Calculated properties

amorphous SiO<sub>2</sub> with 4.1 OH groups/nm², surface O atom (bonded to Si, and to Al of the adsorbate; 2.2 Å below the adsorbate-free surface's top heavy atom) beside reacted AlHMe2 (split into C2H6Al (on O) and H (on Si)), 0.69 nm⁻² coverage by r²SCAN ΔSCF on r²SCAN+rVV10 geometries (remark: its lab check passed, but had no case like this; one small patch, and a learned potential made the glass; the surface is metastable, as it has a lower form; other products may be lower) → oxygen 1s ionisation energy referred to the adsorbate-free surface's vacuum level after calibration against a single measured line 536.81 eV, O 1s binding energy shift relative to the substrate peak -1.39 eV, initial-state part of BE(O 1s) − BE(substrate O 1s) -1.10 eV, ΔBE_final(O 1s) vs. substrate peak -0.29 eV
amorphous HfO<sub>2</sub> with 6.7 OH groups/nm², surface O atom (bonded to O and 3 Hf; 4.6 Å below the adsorbate-free surface's top heavy atom; one of 2 alike) beside reacted ClF3 (split into ClF (with no bond to the surface) and 2 × F (on Hf)), 0.84 nm⁻² coverage by HSE06 ΔSCF on r²SCAN+rVV10 geometries (remark: its lab check passed, but had no case like this; one small patch, and a learned potential made the glass; other products may be lower; less sure, as electrons probably drifted into a level that the hole pulls down) → oxygen 1s ionisation energy referred to the adsorbate-free surface's vacuum level after calibration against a single measured line 536.86 eV, O 1s binding energy shift relative to the substrate peak 2.51 eV